Computed values

With r2SCAN shifted to the HSE06 gap, we obtain for PrGa3(BO3)4 in R32 (remark: 4f levels left out) an onset of direct absorption at 1 per μm of 6.97 eV, a computed onset above band gap of 0.37 eV, an onset of direct absorption at 10 per μm of 7.67 eV, a direct absorption at 589 nm of 0.00 per μm and an efficiency of an ideal solar cell 0.5 μm thick by direct absorption of 0.0 %.